Simulation summary

HISS run on antiferrodistortive strontium titanium trioxide, Tc_Ti defect, N↑ − N↓ equivalent to 2 μB at q = +1 and 3 μB at q = 0 (remark: depends on the cell's size; may include a distortion of the host itself; such values missed their lab check) finished: emission width at 0 K (electron capture at charge +1) = 0.59 eV, emission width at 0 K (hole capture at charge 0) = 0.58 eV
rev-vdW-DF2 run on CH2CH2I adsorbed on Ir(111) precovered with 3.1 acac per nm², 1.61 nm² cell, acac: acetylacetonate (remark: the layer rearranges into a higher form than its reference, and a lower one may exist; an adsorbed state may be short-lived; the layer has a lower arrangement that the search missed; the search may have missed a lower arrangement of the layer) finished: shortest bond from adsorbate C to surface Ir = 2.14 Å, longest C-H bond length within the adsorbate = 1.10 Å, C-C bond length within the adsorbate = 1.48 Å, C-I bond length within the adsorbate = 2.31 Å
r2SCAN+rVV10 run on Si(110) with a single fluorine atom chemisorbed on each first-layer silicon atom, etch step (*Si)(*SiF)SiF2 + F2(g) → (*Si)SiF3 + *SiF2 (F2 breaking the Si-Si chain bond; once the site has reacted with 1 F2), 1.25 nm² slab model (remark: a ligand bridges two atoms, which the equation doesn't show; the molecule's second half may instead land elsewhere or escape) finished: zero-point correction to the reaction energy (from the separated reactants to the product) = 0.09 eV
RPBE//rev-vdW-DF2 run on *RhH(CO)₄ → *Rh(CO)₄ + *H on NH*-precovered Rh(111), 6.0 NH* nm⁻², lateral cell area: 1.01 nm² (remark: the layer rearranges into a higher form than its reference, and a lower one may exist; the top lies below the separated reactants or products) finished: energy of the transition state relative to the gas-phase reactant = -0.89 eV
HISS run on substitutional C on the Si site near the SiO₂/4H-SiC(112̄0) interface, at a depth of 0.6 Å in amorphous SiO₂ from interface 2, with 1 C and 3 O nearest neighbors (remark: one site in one model; involves a charge that breaks a bond of the interface's own; its depth differs with its charge; the same calculation in HSE06 missed its lab check) finished: effective correlation energy U (charge -1) = 0.42 eV
r2SCAN ΔSCF on r2SCAN+rVV10 geometries run on bare β-Si3N4(0001), Si atom (bonded to 3 H and N; one of 3 alike) of intact adsorbed trisilylamine, coverage 0.67 per nm² (remark: not checked against measurements; the surface is metastable, as it has a lower form; at best metastable, as a reacted form is lower) finished: core-level Si 2p3/2 binding-energy shift (relative to Si bonded to 3 H and N in gaseous SiH3(NSi2H6)) = 0.55 eV, initial-state part of the Si 2p3/2 shift (relative to Si bonded to 3 H and N in gaseous SiH3(NSi2H6)) = 2.27 eV, final-state (screening) part of the Si 2p3/2 shift (relative to Si bonded to 3 H and N in gaseous SiH3(NSi2H6)) = -1.72 eV
HSE06 on r2SCAN geometries run on amorphous In-Zn-O with In:Zn = 2:1, In atom (bonded to 6 O; 3.50 Å from the defect) at an O vacancy (charge +2; the missing O was bonded to 3 In; nearest metals In at 2.4 Å, In at 2.5 Å, Zn at 2.8 Å, In at 3.2 Å and In at 3.4 Å) (remark: such values missed their lab check, which had only other elements; a learned potential made the glass) finished: quadrupole coupling C_Q of ¹¹⁵In = -298 MHz
r²SCAN run on 4H-carborundum, (Ga_Si + P_Si) complex, 4H polytype, charge 0, on the Si site with 4 C at 1.89 to 1.90 Å and the Si site with 4 C at 1.88 to 1.89 Å, atom: P with 4 C at 1.78 to 1.83 Å, part of the defect finished: Bader charge of P (ground state) = 2.42 e
HSE run on periclase (magnesium monoxide), (Na_Mg + Ti_Mg) complex, charge -1, spin 1, about C2v symmetry, nucleus: O with 5 Mg at 2.07 to 2.13 Å and 1 Ti at 2.17 Å, 2.17 Å from the atom with the most spin, mean of 2 alike finished: principal ¹⁷O hyperfine value (smallest in size) = -2.24 MHz, principal ¹⁷O hyperfine value (middle in size) = 2.70 MHz, principal ¹⁷O hyperfine value (largest in size) = 3.29 MHz, core-polarization part of the isotropic ¹⁷O hyperfine coupling = 0.52 MHz
LAK with a full core hole on r2SCAN geometries run on amorphous Ga-Zn-O with Ga:Zn = 1:1, O atom (of a hydroxyl; neighbours Ga at 1.85 Å (which has 4 O), Ga at 1.88 Å (4 O); H at 1.028 Å; 1.03 Å from the defect) at interstitial H (charge +1; as a hydroxyl; nearest metals Ga at 2.4 Å, Ga at 2.5 Å, Ga at 2.5 Å, Zn at 2.6 Å and Zn at 2.7 Å), 1 eV broadening applied, energy calibrant: measured ZnO peak (remark: not checked against measurements; a learned potential made the glass) finished: peak cross-section of the O K-edge absorption (1st of 2 peaks) = 1.07 Mb, peak cross-section of the O K-edge absorption (2nd of 2 peaks) = 1.56 Mb
HSE06 ΔSCF on r2SCAN geometries run on amorphous In-Ga-Zn oxide (In:Ga:Zn = 2:1:2), O atom (of a hydroxyl; neighbours Zn at 1.94 Å (which has 4 O), In at 2.06 Å (5 O); H at 0.987 Å; 0.99 Å from the defect) at interstitial H (charge +1; as a hydroxyl; nearest metals Zn at 2.5 Å, In at 2.7 Å, Zn at 2.7 Å, In at 2.8 Å and In at 3.5 Å) (remark: a learned potential made the glass; includes a lasting rearrangement of the glass; without the cell's charged background, about 0.2 eV higher per unit of positive charge) finished: core-level O 1s binding-energy shift (relative to its element's mean in the defect-free film) = 1.53 eV
GGA-PBEsol run on single Cu adatom on Ag-substituted Al(111) (Ag in 1/4 of the top layer) (remark: not checked against measurements; the added element's arrangement is assumed) finished: hopping diffusion barrier in the easiest direction = 0.212 eV, barrier for exchange with a surface atom = 0.514 eV
r2SCAN ΔSCF on HSE06 geometries run on amorphous Al₂O₃ on an amorphous InGaZn₄O₇ substrate, O atom (bonded to 3 Zn at 1.84 to 2.28 Å and 1 In at 2.20 Å; 2.6 Å from the defect's centre; 2.8 Å into the amorphous InGaZn4O7 from the interface) at an O vacancy (charge +2; 2.2 Å into the amorphous InGaZn4O7 from the interface) in a stack (remark: atoms' shifts narrowly missed their lab check; one small model of the interface) finished: core-level O 1s binding-energy shift (relative to the same atom without the defect) = 1.09 eV
DD-PBE0 on HSE06 geometries run on monoclinic hafnium(IV) oxide, (In_Hf + In_Hf) complex, charge -1, spin 1/2, about C1 symmetry, nucleus: Hf with 7 O at 2.01 to 2.26 Å, 3.65 Å from the atom with the most spin (remark: this charge is never the stable one) finished: net spin on the atom (in its Voronoi cell) = -0.001 electrons
DD-RSH-CAM run on CdMg₃Te₄ (P4̄3m, cubic), Moᵢ defect, chemically ordered alloy (remark: a lower state may be missing; this method missed its lab check on levels) finished: zero phonon line (electron capture at charge +2) = 2.21 eV, relaxation energy (electron capture at charge +2) = 0.73 eV, emission peak if radiative (electron capture at charge +2) = 1.47 eV, emission width at 300 K (electron capture at charge +2) = 0.46 eV
rev-vdW-DF2 run on adsorbed Al(CH₃)₂Cl on the Al-terminated (100) surface of RuAl at a preadsorbed Al coverage of 14.9 atoms nm⁻², lateral cell area: 1.07 nm² (remark: the layer is metastable) finished: shortest bond from adsorbate Al to surface Al = 2.64 Å, shortest bond from adsorbate Cl to surface Al = 2.27 Å, Al-C bond length within the adsorbate = 1.97 Å, Al-Cl bond length within the adsorbate = 2.43 Å